First-principles data

- InGa2Al2As5 [I-4m2], biaxially strained by +2% in the (001) plane: r2SCAN+D3(BJ) calculated energy gap 0.93 eV
- Sc2GeSiO7 [Cm]: PBE (remark: doubtful: it includes the strain energy of another functional's geometry) E_form -2.83 eV per atom
- Ru3Se4, sheet, on the lattice of Mo3Se4: PBEsol workfunction 4.03 eV
- TiSi3C4 [P3m1]: LDA (remark: doubtful: it includes the strain energy of another functional's geometry) E_form -0.15 eV per atom
- GaB2N2P [P3m1], at 16 GPa: PBE calculated energy gap 0.47 eV
- Al4Te2SeS [P3m1]: PBE+D3(BJ) V/N 26.6 Å³ per atom
- MnFe4Co3 [Cmm2], biaxially strained by +1.5% in the (001) plane: r2SCAN density of electronic states g(E) within roughly 0.2 eV on either side of the Fermi level 0.529 states/eV per atom, near-EF spin polarization -42.45 %, highest spin moment of any atom 3.170 μ_B
- Sc3AlB2N6 [Cm]: r2SCAN density 3.462 g cm⁻³, average nearest-neighbour interatomic distance 1.723 Å, unit cell dimension a 12.20 Å, lattice parameter b 3.164 Å, unit-cell parameter c 6.835 Å, lattice angle β of the conventional cell 103.5 deg
- Be12Pt [I4/mmm]: PW91 density of electronic states g(E) within roughly 0.4 eV on either side of the Fermi level 0.140 states/eV per atom
- anti-CdI2-type tantalum hemicarbide: r2SCAN density of electronic states g(E) within roughly 0.2 eV on either side of the Fermi level 0.227 states/eV per atom, ⟨vF⟩ 4.536 10⁵ m/s
- InAlPAs [R3m]: PBE V/N 24.9 Å³ per atom
- ScGaAl2N4 [Cm], -4.5% axial strain in the [010] direction: PBE calculated energy gap 2.75 eV
- orthorhombic lanthanum dititanate [Cmc21], -1.2% axial strain in the [010] direction: PBEsol unit cell dimension a 3.904 Å, lattice parameter b 25.13 Å, unit-cell parameter c 5.544 Å, density 5.929 g cm⁻³, average nearest-neighbour interatomic distance 1.970 Å, shortest O nearest-neighbour distance 1.786 Å [observed: unstrained La2Ti2O7 (P21): density 5.6 g/cm³]
- TlSe-type thallium indium diselenide: r2SCAN (remark: without LO-TO splitting) highest optical phonon frequency at Γ 232 cm^-1
- CoNi4Si10 [R-3m]: MACE-MPA-0 (machine-learned potential) V/N 13.3 Å³ per atom
- PbCdTe2 [R3m]: rSCAN (remark: doubtful: it includes the strain energy of another functional's geometry) E_form -0.37 eV per atom
- W2MoSi6 [C2/m], biaxially strained by -3% in the (001) plane: PBE unit cell dimension a 8.250 Å, lattice parameter b 3.128 Å, unit-cell parameter c 9.772 Å, density 8.944 g cm⁻³, average nearest-neighbour interatomic distance 2.554 Å, shortest Mo nearest-neighbour distance 2.567 Å
- Pt3Se4Te2, nanosheet: AM05 (remark: doubtful) workfunction 4.73 eV
- TaNb3VN5 [Cm], -3.6% equibiaxial strain in (001), other strain components zero: r2SCAN average nearest-neighbour interatomic distance 2.109 Å, shortest Nb nearest-neighbour distance 2.106 Å, distance from niobium to the furthest atom in its first coordination sphere 2.259 Å
- Mg3ZnO4 [P4/mmm]: PBE calculated energy gap 2.49 eV
- MgSnSSe [R3m]: PBEsol E_form -0.85 eV per atom
- LiAsO2 (lithium metaarsenite) [R-3m]: SevenNet-l3i5+D3(BJ) (machine-learned potential) (remark: without LO-TO splitting) highest optical phonon frequency at Γ 559 cm^-1
- Na3As [Fm-3m], -1.5% uniaxial strain along [110]: SevenNet-0+D3(BJ) (machine-learned potential) E_strained − E_unstrained 0.305 meV per atom, tension-positive uniaxial stress -0.301 GPa
- ZrW4Ti3Si8 [Pm], -0.75% axial strain in the [100] direction: LDA density of electronic states g(E) within roughly 0.4 eV on either side of the Fermi level 0.612 states/eV per atom, highest spin moment of any atom 0.002 μ_B